Simulation summary

1. potassium hexachloroniobate(IV) (P-3m1), (10-10)-oriented surface, 11.9 Å thick: DFT-PBEsol N(E) within ~0.2 eV of EF 1.122 states/eV per atom
2. Hf2Zr3N4 (P-3m1), (10-10)-oriented surface, 8.3 Å thick: r2SCAN+SOC N(E) within ~0.2 eV of EF 0.512 states/eV per atom
3. Ni3Sn (I4/mmm), (1 0 0)-oriented surface, 3.8 Å thick: DFT (LDA) (remark: doubtful: the average over energy may be far from the value at the Fermi level itself, and can even change the other way) N(E) within ~0.2 eV of EF 1.437 states/eV per atom
4. Au5Sn (R32), (10-10) surface, 5.9 Å film: DFT-r2SCAN N(E) within ~0.2 eV of EF 0.313 states/eV per atom